Task: estimate the HSE06+D3 result for ZnSiBi₂ in I-42d.
Answer: cell volume per atom 29.1 Å³ per atom

Q: What does r2SCAN give for dysprosium sulfide (Dy₃S₄) in I-43d?
A: The cell volume per atom is 20.3 Å³ per atom.